DFT results

Q: What does r2SCAN give for monoclinic Hg$_2$Al$_3$GaSe$_4$ (#8)?
A: The enthalpy of formation is -0.61 eV atom⁻¹.

Q: What does HSE12 give for monoclinic In$_4$HgTe$_3$ (#13)?
A: The electronic density of states near the Fermi level (within about 0.4 eV) is 0.305 states/eV per atom.

Task: estimate the HSE06 result for the rhombohedral AlBAs$_2$ (11$\bar{2}$0) surface (#160) (5.5 Å slab) (remark: doubtful: it includes the strain energy of another functional's geometry).
Answer: surface energy σ 0.75 J/m^2

Q: What does MACE-MPA-0 (machine-learned potential) give for an antimony substitutional on tin (next to 6 Se) in trigonal TaSn$_2$SSe$_5$ (#156) (1/8 substitution) (remark: doubtful: it includes the strain energy of another functional's geometry)?
A: The energy of substitution is 0.58 eV.

Q: What does r2SCAN+rVV10 give for a neutral tellurium vacancy defect (next to 3 Co and 2 Nb) in monoclinic NbCo$_2$Te$_3$ (#11) (supercell size: 24 atoms)?
A: The electronic density of states near the Fermi level (within about 0.4 eV) is 0.491 states/eV per atom, the spin polarisation in the vicinity of the Fermi level is -40.83 %, the total magnetization of the cell is 10.38 Bohr magnetons and the highest spin moment of any atom is 1.780 Bohr magnetons.

Task: estimate the PBEsol result for a scandium substitutional on cobalt in full-Heusler MnCo$_2$Al (1/16 substitution).
Answer: energy of substitution 1.52 eV

Q: What does optPBE-vdW give for a free-standing 2D crystal of rhombohedral Zr$_3$TaTe$_8$ (#166) (1 monolayer) (remark: doubtful)?
A: The electronic density of states near the Fermi level (within about 0.2 eV) is 0.381 states/eV per atom.

Task: estimate the SCAN+rVV10 result for the orthorhombic Ba$_3$CaMg (001) surface (#63) (9.3 Å slab) (remark: doubtful: it includes the strain energy of another functional's geometry).
Answer: surface energy σ 0.40 J/m^2

Task: estimate the HSE06 result for a neutral tellurium vacancy defect in a sheet of Zr$_2$Se$_3$Te (supercell size: 36 atoms) (remark: doubtful).
Answer: E$_{vac}$ − E$_F$ 4.77 eV

Task: estimate the r2SCAN result for the trigonal GaAl$_5$ (10$\bar{1}$0) surface (#164) (7.4 Å slab).
Answer: E$_{vac}$ − E$_F$ 4.26 eV

Q: What does PBEsol give for tetragonal Mn$_2$Co (#141) (remark: not the ground state; doubtful)?
A: The lattice constant a is 3.467 Å, the c is 20.79 Å, the D$_{calc}$ is 8.975 g/cm3, the average distance from each atom to its closest neighbor is 2.415 Å and the minimum atomic pair distance r$_{min}$ is 2.405 Å.

Q: What does r2SCAN+D3(BJ) give for the cubic Mg$_2$Rh$_6$C (111) surface (#225) (18.1 Å slab)?
A: The E$_{vac}$ − E$_F$ is 4.68 eV.

Task: estimate the LDA result for a neutral iridium vacancy defect in cubic V$_6$IrGe (#200) (32-atom simulation cell, with respect to the elemental phases) (remark: doubtful: it includes the strain energy of another functional's geometry).
Answer: formation energy 5.36 eV

Q: What does optPBE-vdW give for triclinic Li$_2$IrBr$_2$Cl$_4$ (#2)?
A: The mean atomic volume is 22.7 Å3/atom.

Q: What does r2SCAN give for the monoclinic sodium nickel oxide (010) surface (#14) (7.5 Å slab)?
A: The average distance from each atom to its closest neighbor is 1.986 Å, the film thickness t from the outermost nuclear positions is 6.350 Å and the minimum atomic pair distance r$_{min}$ is 1.861 Å.

Q: What does r2SCAN give for Bi substituting for Cd (site 2 of 2) in Cd3HgTe4 (I-42m) (1 in 15)?
A: The lattice constant a is 6.593 Å, the c is 13.26 Å, the average distance from the dopant site to its 4 nearest neighbors is 3.047 Å and the relative variation of the volume per atom is 2.050 %.